| crystal | space group | case | theory | result |
|---|---|---|---|---|
| Li5CdAg6Sn4 | Fmm2 | - | GGA-PBE | N(E) within ~0.4 eV of EF 0.278 states/eV per atom; mixing energy relative to Li3Ag3Sn2 and Cd3Ag3Sn2 in the Pmm2 structure -16.50 meV/atom |
| TaMoSe4 | - | sheet | GGA-PBEsol | N(E) within ~0.4 eV of EF 0.560 states/eV per atom |